First-principles data

r2SCAN shifted to the HSE06 gap run on Np1 O6 Rb2 Zr1 (space group No. 225) finished: n(0) = 2.12, ε_∞ = 4.50, index of refraction at 589 nm = 2.20, Abbe coefficient = 19, direct absorption edge (α = 1 μm⁻¹) = 4.06 eV, computed E_onset − E_g = 0.48 eV